Simulation summary

| formula | space group | method | result |
|---|---|---|---|
| Cr2ZrTe4 | #12 | r²SCAN+rVV10 | average Cr Bader charge 0.95 e; average Zr Bader charge 1.60 e; average Te Bader charge -0.87 e |
| La6GeAs2Te3 | C2/m | r²SCAN+rVV10 | As quadrupolar coupling constant C_Q (absolute value) 8.04 MHz; maximum arsenic nuclear quadrupole resonance (NQR) frequency 4.12 MHz |